Calculated properties

LDA run on SnSi5C6 (space group Pmm2) finished: hole effective mass mh* harmonically averaged over directions = 0.598 m₀, shear modulus (VRH average) = 167.6 GPa, isotropic Young's modulus in the Voigt–Reuss–Hill (VRH) scheme = 398.3 GPa, Poisson's ratio from the Hill-averaged bulk and shear moduli = 0.188, hardness (Vickers, empirical estimate) = 25.31 GPa
r2SCAN+D3(BJ) run on rubidium aluminate (space group I-42d) finished: hole effective mass mh* harmonically averaged over directions = 1.817 m₀
v2-sregTM run on TiCsKRbOF5 (space group Imm2) (remark: doubtful) finished: hole effective mass mh* harmonically averaged over directions = 1.905 m₀
LDA run on ZnPb3S3Te (space group Pm) (remark: doubtful) finished: hole effective mass mh* harmonically averaged over directions = 0.630 m₀
PBEsol run on PtZrGe (space group F-43m) finished: hole effective mass mh* harmonically averaged over directions = 0.393 m₀, shear modulus (VRH average) = 65.09 GPa, isotropic Young's modulus in the Voigt–Reuss–Hill (VRH) scheme = 171.9 GPa, C11 = 224.8 GPa, C12 = 127.3 GPa
SG4 run on Ba2CN2Cl2 (space group C2/m) (remark: doubtful) finished: hole effective mass mh* harmonically averaged over directions = 5.249 m₀
HISS+SOC run on Hg3BeS4 (space group P-43m) finished: hole effective mass mh* harmonically averaged over directions = 0.851 m₀
MS1 run on CsClF2 (space group R-3m) (remark: doubtful) finished: hole effective mass mh* harmonically averaged over directions = 4.691 m₀
PBEsol run on ordered In0.2Al0.8Sb (space group I-4) finished: hole effective mass mh* harmonically averaged over directions = 0.147 m₀, shear modulus (VRH average) = 26.99 GPa, isotropic Young's modulus in the Voigt–Reuss–Hill (VRH) scheme = 68.92 GPa, C11 = 82.01 GPa, C12 = 33.20 GPa
PBEsol run on MgNaBN2 (space group I-4m2) finished: hole effective mass mh* harmonically averaged over directions = 1.424 m₀, shear modulus (VRH average) = 14.53 GPa, isotropic Young's modulus in the Voigt–Reuss–Hill (VRH) scheme = 40.80 GPa, C11 = 83.21 GPa, C12 = 72.97 GPa
mBEEF run on HgLiFrTeSe (space group C2221) finished: hole effective mass mh* harmonically averaged over directions = 0.463 m₀, ΔE_mix vs. I-4m2 FrLiHgSe2 and I-4m2 FrLiHgTe2 = 5.958 meV/atom
PBEsol run on IrNaCs2Cl6 (space group Fm-3m) finished: hole effective mass mh* harmonically averaged over directions = 2.563 m₀, shear modulus (VRH average) = 12.78 GPa, isotropic Young's modulus in the Voigt–Reuss–Hill (VRH) scheme = 32.47 GPa, C11 = 43.61 GPa, C12 = 13.57 GPa, C44 = 11.47 GPa
r2SCAN run on Al2InLi3Se6 (space group I-4) finished: hole effective mass mh* harmonically averaged over directions = 0.634 m₀, highest zone-center phonon frequency of the computed cell = 399.8 1/cm
LDA run on Al4NP2As (space group Pmm2) (remark: doubtful) finished: hole effective mass mh* harmonically averaged over directions = 0.369 m₀
PBEsol run on AlPS2TeSe (space group P1), 1 + 1 superlattice finished: hole effective mass mh* harmonically averaged over directions = 0.757 m₀, shear modulus (VRH average) = 12.71 GPa, isotropic Young's modulus in the Voigt–Reuss–Hill (VRH) scheme = 31.79 GPa, highest zone-center phonon frequency of the computed cell = 500.5 1/cm, Poisson's ratio from the Hill-averaged bulk and shear moduli = 0.251, longitudinal wave speed cL in a polycrystal = 3.272 km s⁻¹
r2SCAN run on AuCs3Br2 (space group I4/mmm) finished: hole effective mass mh* harmonically averaged over directions = 0.975 m₀
GAM run on AuC4N3 (space group Ima2) finished: hole effective mass mh* harmonically averaged over directions = 1.932 m₀
mBJ run on Ga4C2SSe (space group I-4) finished: hole effective mass mh* harmonically averaged over directions = 0.378 m₀
PBEsol run on Bi2CdCaK2 (space group P-4m2) (remark: doubtful: the gap is so narrow that the bands may be inverted) finished: hole effective mass mh* harmonically averaged over directions = 0.107 m₀
HLE16 run on Ba4SSe3 (space group P4/mmm) finished: hole effective mass mh* harmonically averaged over directions = 0.854 m₀
r2SCAN run on Mg6Se5O (space group P31m) (remark: doubtful) finished: hole effective mass mh* harmonically averaged over directions = 0.677 m₀
rVV10 run on Mg2SnSiP4 (space group I-4) finished: hole effective mass mh* harmonically averaged over directions = 0.437 m₀, shear modulus (VRH average) = 30.66 GPa, isotropic Young's modulus in the Voigt–Reuss–Hill (VRH) scheme = 79.18 GPa, C11 = 94.65 GPa, C12 = 46.67 GPa
LDA run on zinc blende cadmium selenide finished: hole effective mass mh* harmonically averaged over directions = 0.114 m₀, shear modulus (VRH average) = 16.52 GPa, isotropic Young's modulus in the Voigt–Reuss–Hill (VRH) scheme = 45.27 GPa, C11 = 70.99 GPa, C12 = 51.95 GPa, C44 = 23.88 GPa [experiment: CdSe (F-43m): Young's modulus = 53 GPa (film, on GaSb (211)B substrate, nanoindentation); CdSe (P63mc): hole mass = 0.6 m_e, shear modulus = 15.3 GPa]
r2SCAN+D3(BJ)-ATM run on InCdPSe (space group R3m) finished: hole effective mass mh* harmonically averaged over directions = 0.185 m₀
LDA run on ZnBa2O2Cl2 (space group C2/m) (remark: doubtful) finished: hole effective mass mh* harmonically averaged over directions = 2.096 m₀
mTASK run on ThNa2As2 (space group P-3m1) (remark: doubtful) finished: hole effective mass mh* harmonically averaged over directions = 1.160 m₀
PBEsol run on ZnCd3Se2Te2 (space group R3m) (remark: doubtful: the gap is so narrow that the bands may be inverted) finished: hole effective mass mh* harmonically averaged over directions = 0.126 m₀
MN15-L run on Na2KSbS2Se2 (space group Fmm2) finished: hole effective mass mh* harmonically averaged over directions = 1.153 m₀
PBEsol run on ordered OsSi0.75Ge0.25 (space group R3) finished: hole effective mass mh* harmonically averaged over directions = 1.024 m₀, shear modulus (VRH average) = 82.69 GPa, isotropic Young's modulus in the Voigt–Reuss–Hill (VRH) scheme = 220.8 GPa, C11 = 387.2 GPa, C12 = 162.2 GPa
r2SCAN+D3(BJ) run on AgGaSiSe4 (space group I-4) (remark: doubtful) finished: hole effective mass mh* harmonically averaged over directions = 1.374 m₀
HSE06 run on ZnLiH3 (space group R-3c) finished: hole effective mass mh* harmonically averaged over directions = 2.479 m₀, shear modulus (VRH average) = 18.67 GPa, isotropic Young's modulus in the Voigt–Reuss–Hill (VRH) scheme = 45.49 GPa, highest zone-center phonon frequency of the computed cell = 1660 1/cm, Poisson's ratio from the Hill-averaged bulk and shear moduli = 0.218, longitudinal wave speed cL in a polycrystal = 4.451 km s⁻¹
r2SCAN run on VLiCsKTe4 (space group I-4) (remark: doubtful) finished: hole effective mass mh* harmonically averaged over directions = 2.114 m₀